Computed values

formula, symmetry, functional, remark, highest zone-center phonon frequency [cm⁻¹]
LiAu2PS4, I222, r2SCAN+D4, without LO-TO splitting, 535
Ba8Hf7TiO24, P4mm, DFT-r2SCAN, without LO-TO splitting, 792